Simulation summary

AlHfNbO6 in P42nm, (100) surface, 9.3 Å film; DFT-HSE06; γ_surf: 1.15 J/m^2
Bi₂GeTe₄ in R3̄m, hafnium-on-bismuth substitution, on 1 of 8 sublattice sites; r2SCAN+rVV10; energy of substitution: -1.08 eV
Y5Rh2Ag in Fmmm, Cu substituting for Ag, 1 in 4; vdW-DF3-opt1; DOS near EF (about ±0.4 eV): 0.934 states/eV per atom
CoNi₄ in R3̄m; SevenNet-0 (machine-learned potential); volume: 10.9 Å³ per atom
Ag₂Si₂Yb(100) surface in I4/mmm, film thickness 4.1 Å; PET-OMat-S (machine-learned potential); γ_surf: 1.14 J/m^2
HfPd₉Sn₂ in P4/mmm, aluminum-on-tin substitution, on 1 of 4 sublattice sites; DFT-PBEsol; DOS near EF (about ±0.4 eV): 0.379 states/eV per atom
MgPd₂Pt₅ in C2/m, silver-on-palladium substitution, on 1 of 8 sublattice sites; SCAN+rVV10; DOS near EF (about ±0.4 eV): 0.815 states/eV per atom
VNbMo2O10 in P4mm, neutral O vacancy (next to 1 Nb), 28-atom cell; PBEsol+DMFT; largest persistent d-electron local moment in the paramagnet: 0.580 Bohr magnetons; largest instantaneous d-electron local moment: 1.596 Bohr magnetons
Hf₄NiSi in P4/mcc, copper-on-nickel substitution, on 1 of 4 sublattice sites; DFT-HSE06; DOS near EF (about ±0.4 eV): 0.713 states/eV per atom
AuCuInTi in F4̄3m; DFT-r2SCAN; DOS near EF (about ±0.2 eV): 0.503 states/eV per atom; average Fermi velocity: 4.095 10⁵ m/s
HfGeO₄ (hafnium germanate) in P2₁/c; DFT-r2SCAN; hole effective mass (harmonic mean over directions): 1.817 m_0
CaF₆Rb₂Zn in Fm3̄m; DFT-r2SCAN; unit-cell parameter a: 8.539 Å
F₆Pb₂Sr(001) surface in Immm, film thickness 12.4 Å; DFT-r2SCAN; conduction band minimum below the vacuum level: 1.86 eV
NiPd(112̄0) surface in P3m1, film thickness 7.9 Å; DFT-HSE06; calculated band-gap energy: 0.00 eV
AlInNSb in P3m1, neutral vacancy on the nitrogen sublattice (next to 1 Al), 32-atom supercell; DFT (LDA); DOS near EF (about ±0.4 eV): 0.222 states/eV per atom
CoFeSi₂Sr(100) surface in I4̄m2, film thickness 7.9 Å; DFT-HSE06 (remark: doubtful: it includes the strain energy of another functional's geometry); γ_surf: 0.85 J/m^2
Se₆TeZn₇ in Imm2, neutral vacancy on the zinc sublattice (site 3 of 4), 28-atom cell, μi = μi(pure element); DFT-PBEsol; E_f: 2.41 eV
YMgZn11 in P1, close pair; r2SCAN+rVV10 (remark: doubtful: the reference from which the result counts may be unsound); energy change ΔE on forming the pair from isolated defects: 0.103 eV
Rb2Zn3S4 in Ibam, neutral Zn vacancy (site 1 of 2), 36-atom cell; DFT-PBEsol; total magnetic moment per cell: 2 Bohr magnetons; maximum local spin moment: 0.242 Bohr magnetons
BS₂SeY₄ in Cmmm; DFT-PBEsol; bulk modulus: 91 GPa
Au₂Bi₂Sn(010) surface in P2₁/m, film thickness 6.5 Å; DFT-r2SCAN (remark: doubtful); DOS near EF (about ±0.2 eV): 0.236 states/eV per atom
Ag₃Au₂(010) surface in Immm, film thickness 4.1 Å; DFT-r2SCAN; DOS near EF (about ±0.2 eV): 0.328 states/eV per atom
BaMnP₂Se₈(101̄0) surface in P3̄, film thickness 15.8 Å; DFT-HSE06; ionisation energy: 6.16 eV
AlCo₂W in P4/mmm, molybdenum-on-tungsten substitution, on 1 of 8 sublattice sites; DFT-r2SCAN; DOS near EF (about ±0.4 eV): 0.482 states/eV per atom